Computed values

[DFT-PBEsol] thenardite (Na2SO4) in Fddd, No. 70, +4.5% biaxial strain in the (001) plane: strain energy = 10.70 meV/atom, mean in-plane stress (negative in compression) = 2.734 GPa